MgZn3Se4 (P-43m), interstitial As, an ordered alloy by DD-RSH-CAM → nearest-neighbour distance d_NN of As (neighbour: Zn), charge +1 2.37 Å, nearest-neighbour distance d_NN of As (neighbour: Zn), charge -1 2.38 Å
low-cristobalite SiO2(101) (single-silanol coverage: 4.9 nm⁻²), those unreacted O-H bonds that were held in place (4 per cell) around the step O-Ru(C5H5)* + H2O → O-Ru(OH)* + CpH (earlier: RuCp2 binds at O-H and loses Cp as CpH), cell area 1.6 nm² by finite-field PBEsol (remark: not checked against measurements; each bond is taken as a local mode) → total IR intensity of their stretching modes before the reaction step (electric field normal to the surface) 20 km/mol